First-principles data

- monoclinic In4 S3 Te1 (Pm), Sb-for-Te substitution (Sb_Te), 1 in 4: PET-OMAD-S (machine-learned potential) substitution energy 0.97 eV
- cubic Ag1 Ca1 Ga1 Mg1 (F-43m), Li-for-Ag substitution (Li_Ag), 1 in 8: r2SCAN substitution energy 0.00 eV
- hexagonal B6 Nb2 Y1 (P6/mmm), (10-10) facet, 14.1 Å film: HISS calculated band gap 0.00 eV
- tetragonal Ag1 In4 La5 (P4/mmm), (110) facet, 7.8 Å film: BEEF-vdW (remark: doubtful: it includes the strain energy of another functional's geometry) surface energy 0.81 J/m²
- rhombohedral Fe1 Pd3 (R-3m), (11-20) facet, 6.8 Å film: LDA density of states within about 0.2 eV of the Fermi level 1.012 states/eV per atom, spin polarisation near the Fermi level -29.40 %, largest spin moment on one atom 3.268 μB
- Cs3Ag2Cl3Br2 (I4/mmm), (100) surface, 5.1 Å film: HISS (remark: doubtful: it includes the strain energy of another functional's geometry) surface energy 0.11 J/m²
- rhombohedral Cl2 I1 K1 (R-3m), Se-for-I substitution (Se_I), 1 in 7: PBEsol net spin moment of the cell 1 μB, largest spin moment on one atom 0.505 μB
- tetragonal As1 Te1 U1 (P4/nmm), (100) facet, 6.1 Å film: r2SCAN (remark: doubtful: the cell isn't fully relaxed) work function 4.25 eV
- rhombohedral Br2 Cd1 (R-3m), 2D slab, 3 layers: LDA (remark: doubtful) hole mass (harmonic mean over directions) 0.813 m_e
- monoclinic Al1 Cu2 Ga1 S2 Se2 (C2), Pd-for-Cu substitution (Pd_Cu) (site 2 of 2), 1 in 10: WC net spin moment of the cell 1 μB, largest spin moment on one atom 0.409 μB
- trigonal Al4 Ga2 N5 P1 (P3m1), neutral N interstitial (N_i), 36-atom cell, from the pure elements: PBEsol formation energy -0.83 eV
- RbGeF2Cl (P21/m), (010) surface, 18.0 Å film: HSE06 calculated band gap 4.65 eV